Calculated properties

crystal  space group  system  functional  remark  result
H diffusion along the coincidence interface of Mo(001) with TiN(001)  -  surface cell ratio 8:9, misorientation 45°, ε1 = -0.7% and ε2 = -0.7% in TiN  DFT-PBEsol  the same calculation in r2SCAN missed its lab check; an idealized interface  [010] diffusion activation energy, migration plus any defect formation 0.56 eV; [-100] diffusion activation energy, migration plus any defect formation 0.56 eV; change in diffusion activation energy from bulk to boundary (direction of lowest activation energy) 0.40 eV; activation energy in the easiest direction minus the bulk value, plus the segregation energy -0.43 eV
the reaction Al(CH3)2Cl2* + NiCl* → Al(CH3)Cl2* + Ni(CH3)Cl* on Al-terminated NiAl(100)  -  -  harmonic transition-state theory on rev-vdW-DF2  this method missed its lab check on barriers; the saddle is only one stage's, and another may be higher; DFT didn't follow the whole path  log10(kf/s⁻¹) at 200 °C, per site at unit coverages 8.3; log10(kf/s⁻¹) at 300 °C, per site at unit coverages 9.0; log10(kf/s⁻¹) at 400 °C, per site at unit coverages 9.4; log10 of the reverse reaction rate per site in s⁻¹ at unit coverages and 300 °C 2.5
GeS2 (amorphous)  -  one Ne atom, most favorable site in one cell, center to nearest glass atom 3.36 Å before insertion, shortest contact after insertion 3.40 Å for Ne–Ge  PBE0-D3(BJ) on r2SCAN+rVV10 geometries  not checked against measurements; a learned potential made the glass  binding energy of the dissolved species in the host (free gas as zero, negative if bound) -0.06 eV
baddeleyite (ZrO2)  -  Mo_Zr center, lowest-energy configuration for each charge state  DFT-r2SCAN  not checked against measurements  ε(+/2+) − Ev 1.61 eV; ∂(ε(+2/+1) − E_VBM)/∂P 5 meV/GPa; pressure coefficient of EC − ε(+2/+1) -4 meV/GPa
ordered Ga0.5Al0.5Sb  No. 115  Se_Sb center, ordered alloy, chemical potentials referenced to the elemental phases  rev-vdW-DF2 with HSE06 band edges  not checked against measurements  ΔHf (EF = E_VBM + Eg/2) -0.56 eV; lowest-formation-energy charge state at midgap 1 e
amorphous 1:1:2 indium-gallium-zinc oxide  -  In atom (with a share of the trapped electrons; neighbours O at 2.10, 2.20 and 2.21 Å; nearest metal In at 2.86 Å; 1.7 Å from the defect) at an O vacancy with one H 3.1 Å away (charge -1; as H on metal; the missing O was bonded to 1 In, 1 Ga and 2 Zn; the metals nearest to the vacant site are In at 1.7 Å, In at 2.1 Å, Zn at 2.2 Å, Ga at 2.7 Å and Zn at 3.2 Å)  LAK ΔSCF on r2SCAN geometries  not checked against measurements; a learned potential made the glass; metals trap two of the electrons, and in HSE06 such forms are almost never as stable as charge +1; includes a lasting rearrangement of the glass; without the cell's charged background, about 0.2 eV higher per unit of positive charge  In 3d core-level binding energy shift relative to the In average in the defect-free film -0.18 eV
Zn0.67Mg0.33O with 8.33% cation-site Sc doping compensated by 4.17% cation-site vacancies in the layered-hexagonal (h-BN-type) phase, layers held planar  -  fully relaxed, single Zn26Mg16Sc4O48 SQS  HSE06 on r2SCAN+rVV10 geometries  this method missed its lab check  computed electronic band gap (counting any defect levels) 3.5 eV
low-cristobalite SiO2(101) (single-silanol coverage: 4.9 nm⁻²)  -  band of the C-H stretch of CH bonded to two C and Hf (mixed with the O-H stretch of hydrogen-bonded OH bonded to Si; 11 modes per cell) at the reacting site after the step O-Hf(C5H5)2Cl* + H2O → O-Hf(C5H5)2(OH)* + HCl (earlier: HfCp2Cl2 binds at O-H and loses Cl as HCl), supercell cross-section 1.6 nm²  rev-vdW-DF2  such values missed their lab check in r2SCAN+rVV10; the product may have lower forms  harmonic band position averaged over modes with intensities as weights 3139 cm^-1
reaction 3 MoI4(g) + 2 SiH3N(CH3)2(g) → Mo3Si(s) + SiI4(g) + 2 CH3NCH2(g) + 8 HI(g)  -  -  RPBE//rev-vdW-DF2  this method missed its lab check, putting depositions too far uphill  reaction energy without zero-point or thermal corrections 2.20 eV; reaction free energy at 200 °C with each gas at 1 bar -1.85 eV; reaction free energy at 300 °C with each gas at 1 bar -2.55 eV; reaction free energy at 400 °C with each gas at 1 bar -3.25 eV
tantalum nitride TaN  No. 187  In hopping between interstitial positions  PBEsol on r2SCAN geometries  not checked against measurements  migration barrier within the (001) plane 3.52 eV; upper bound on the migration barrier for three-dimensional diffusion 3.88 eV; solution energy at the highest saddle point, relative to bulk In 18.66 eV; energy of the true interstitial relative to the lowest-energy configuration, in which it occupies a host site 0.64 eV; direct interstitial hopping barrier (no intermediate substitutional configuration) 3.07 eV
Gd-substituted wurtzite GaN (33.3% cation-site substitution)  -  film orientation (0001), biaxial strain +2%, one Ga32Gd16N48 SQS, switching path: uniform, via layered hexagonal  DFT-r2SCAN  not checked against measurements  switching barrier Eb 279.7 meV per formula unit; energy of the polarization-reversed state with respect to the starting state, for a fixed dopant arrangement 0.1 meV per formula unit
rhombohedral LaAlO3  No. 167  (Si_Al + N_O) complex, charge state 0  DFT-r2SCAN  -  mean Bader charge on 2 O atoms at 3.5 Å from the defect centre -1.55 e